Crystal & Symmetry & Case & Theory & Remark & Result \\
\hline
Pb6S5Te & P2/m & (110) surface, 3.7 Å film & DFT (PBEsol) & - & conduction band minimum below the vacuum level 3.77 eV \\
hexagonal Mg$_{3}$Ir$_{2}$PtIn$_{3}$ & P$\bar{6}$2m & (10$\bar{1}$0) surface plane, thickness t = 6.6 Å & vdW-DF-C09 & - & computed electronic band gap 0.00 eV \\
ordered Rb0.5K1.5NaBi & No. 156 & neutral potassium-site vacancy (next to 4 Bi, 3 K, 3 Na and 1 Rb), 32-atom cell, from the pure elements & r2SCAN-L & doubtful: it includes the strain energy of another functional's geometry & formation energy E$_{f}$ 1.14 eV \\
Ba2NiO4 & I4/mmm & - & hybrid DFT (HSE06) & - & formation energy -1.84 eV atom⁻¹ \\
V2S & P4/nmm & - & r2SCAN+D3(BJ) & - & electronic density of states near the Fermi level (within about 0.4 eV) 0.674 states/eV per atom \\
Zr2GeSiO8 & C2 & - & MACE-MPA-0 (machine-learned potential) & - & formation energy -2.79 eV atom⁻¹ \\
monoclinic Mg$_{2}$Pb$_{2}$S$_{3}$Se & Pm & Sb$_{S}$ center (site 3 of 3), 1 out of 12 & DFT (r2SCAN) & - & substitution energy 3.13 eV \\
tetragonal CaCo$_{2}$Si$_{2}$ & I4/mmm & - & DFT (r2SCAN) & - & electronic density of states near the Fermi level (within about 0.2 eV) 0.353 states/eV per atom \\
Ti3Cu4Si2 & P-62m & (10-10) surface, 5.2 Å film & DFT (r2SCAN) & - & electronic density of states near the Fermi level (within about 0.2 eV) 0.899 states/eV per atom \\
BaMg2Ag2Ga2 & R-3m & (10-11) surface, 11.6 Å film & DFT (r2SCAN) & - & avg. NN distance r$_{NN}$ 2.766 Å; extent of the slab's atomic coordinates along the surface normal 10.47 Å; minimum distance between any two atoms 2.554 Å \\
lithium ruthenium tin oxide (Li2RuSnO6) & Pnn2 & (100) surface plane, 7.4 Å film & DFT (r2SCAN) & - & net spin moment 0.13 μB per atom \\
trigonal In$_{2}$GeSTe$_{2}$ & P3m1 & (11$\bar{2}$0) surface plane, thickness t = 8.3 Å & optPBE-vdW & - & work function 4.80 eV \\
ZrPdIn$_{2}$ & - & slab model of the (001) surface, thickness ≈ 10 Å, indices referred to the ordered cell & DFT (r2SCAN) & - & work function 4.17 eV \\
6H-BaRuO$_{3}$ & - & Sr$_{Ba}$ center (site 1 of 2), 1 out of 6 & hybrid DFT (HSE06) & - & electronic density of states near the Fermi level (within about 0.4 eV) 0.343 states/eV per atom \\
InSn2 & - & (001) film, about 7 Å thick, with Sb for the outermost Sn & DFT (PBEsol) & doubtful & electronic density of states near the Fermi level (within about 0.2 eV) 0.745 states/eV per atom \\
Zr3Ti2N5 & C2/m & - & DFT (PBEsol) & - & electronic density of states near the Fermi level (within about 0.4 eV) 0.370 states/eV per atom \\